First-principles data

Ni2Pd (#164) by SevenNet-l3i5 (machine-learned potential) → formation enthalpy 0.06 eV atom⁻¹
WCr3O8 (#6), biaxially strained by -0.5% in the (001) plane by PBE → mean density of states in a window of roughly ±0.4 eV centred on E_F 0.327 states/eV per atom, spin polarization near the Fermi level 77.37 %, maximum local spin moment 2.124 Bohr magnetons, energy relative to the unstrained structure 0.333 meV/atom, mean biaxial stress (tension positive) -1.027 GPa
AuCuSn2 (#58), uniaxial [001] strain of +1% by LDA → mean atomic volume 20.0 Å3/atom
Sn2CGe (#6), 6 GPa by PBEsol → maximum first-shell bond length around germanium 2.134 angstrom, volume strain ε_V -7.298 %
GaPbTe (R-3m) by rev-vdW-DF2 → formation enthalpy -0.02 eV atom⁻¹
KCuH3 (#140), uniaxial [110] strain of -1.2% by PBEsol (remark: doubtful: the cells may differ in a second way, such as a distortion that only some of them made, so their differences needn't come from the stated change) → lowest zone-centre optic mode frequency (negative when imaginary) 80.16 cm-1
CoNiSi2 (#26) by r²SCAN → mean density of states in a window of roughly ±0.2 eV centred on E_F 0.306 states/eV per atom
orthorhombic Ba2LaCu3O7, 2.5 GPa by PET-OMAD-S (machine-learned potential) → mean atomic volume 13.3 Å3/atom
rock salt PbTe (#225), (001) plane strained biaxially by +1%, remaining dimensions unchanged by PBEsol → average nearest-neighbor distance ⟨d_NN⟩ 3.222 angstrom, min. Te–1NN distance 3.222 angstrom, maximum first-shell bond length around tellurium 3.254 angstrom
LaCu2InO4 (#12), biaxially strained by -2% in the (001) plane by HSE03 → calculated minimum direct band gap 2.383 eV
CsCl-type CoSi (#221), (111) plane strained biaxially by +3.6%, remaining dimensions unchanged by PBE → average nearest-neighbor distance ⟨d_NN⟩ 2.411 angstrom, min. Si–1NN distance 2.411 angstrom, maximum first-shell bond length around silicon 2.489 angstrom
Hg2AsF (#160) by PBE → mean density of states in a window of roughly ±0.2 eV centred on E_F 0.237 states/eV per atom